C10H10AuCl5N2 (Ibam) was studied in r2SCAN+rVV10, where its nearest-neighbour N–H distance equals 1.05 Å, its nearest-neighbour H–C distance equals 1.08 Å, its first-neighbor distance r(C–C) equals 1.38 Å, its nearest-neighbour H–Cl distance equals 1.95 Å and its nearest-neighbour Au–Cl distance equals 2.30 Å.
BaLa2Mg2In2 (R-3m) was studied in r2SCAN, where its nearest-neighbour Mg–In distance equals 2.95 Å, its nearest-neighbour La–Mg distance equals 3.31 Å and its nearest-neighbour Ba–In distance equals 3.86 Å.
tetragonal PbAu3Pd4 (I4/mmm) was studied in r2SCAN, where its nearest-neighbour Pd–Au distance equals 2.80 Å and its nearest-neighbour Pd–Pb distance equals 2.84 Å.
Within r2SCAN, Na4BaHg3F12 (Im-3) is found to have a nearest-neighbour Hg–F distance of 2.21 Å, a nearest-neighbour Na–F distance of 2.22 Å and a nearest-neighbour Ba–F distance of 2.87 Å.
Within r2SCAN+U, orthorhombic Ni2MgO4 (Pnma) is found to have a nearest-neighbour Ni–O distance of 1.89 Å and a nearest-neighbour Mg–O distance of 2.14 Å.
Within r2SCAN, tetragonal NpK3O2F5 (I41/a) is found to have a nearest-neighbour Np–O distance of 1.80 Å, a nearest-neighbour Np–F distance of 2.23 Å and a nearest-neighbour K–F distance of 2.53 Å.
monoclinic SrGeIrO5 (C2/c) was studied in r2SCAN, where its nearest-neighbour Ge–O distance equals 1.75 Å, its nearest-neighbour Ir–O distance equals 1.91 Å and its nearest-neighbour Sr–O distance equals 2.48 Å.
Within r2SCAN, tetragonal ZnPd6Nb (P4/mmm) is found to have a nearest-neighbour Nb–Pd distance of 2.74 Å, a first-neighbor distance r(Pd–Pd) of 2.74 Å and a nearest-neighbour Pd–Zn distance of 2.77 Å.
TiP4O12 (C2/c) was studied in r2SCAN, where its nearest-neighbour P–O distance equals 1.44 Å and its nearest-neighbour Ti–O distance equals 1.92 Å.
ScV2Pd9 (P4/mmm) was studied in r2SCAN, where its nearest-neighbour V–Pd distance equals 2.71 Å, its first-neighbor distance r(Pd–Pd) equals 2.74 Å and its nearest-neighbour Sc–Pd distance equals 2.76 Å.
Within r2SCAN+U+rVV10, monoclinic MnK2CsCl6 (P21/c) is found to have a nearest-neighbour Mn–Cl distance of 2.32 Å, a nearest-neighbour K–Cl distance of 3.05 Å and a nearest-neighbour Cs–Cl distance of 3.31 Å.
K2Pt(CN)4Cl2 (P21/c) was studied in r2SCAN, where its nearest-neighbour C–N distance equals 1.16 Å, its nearest-neighbour Pt–C distance equals 2.00 Å, its nearest-neighbour Pt–Cl distance equals 2.36 Å and its nearest-neighbour K–N distance equals 2.84 Å.